DFT results

According to DFT-PBEsol, a neutral Al-on-Ni antisite in CoNiAl6 (space group R3m) (32-atom cell, from the pure elements) has an E<sub>f</sub> of -1.0 eV.
According to DFT-r2SCAN, silicon-site arsenic (As<sub>Si</sub>) (5-fold site) in SrPdSi<sub>3</sub> (space group I4mm) (1 in every 27 substituted) (remark: doubtful: the k-mesh, or the interpolation on it, may be too coarse) has a c lattice constant of 10.04 Å.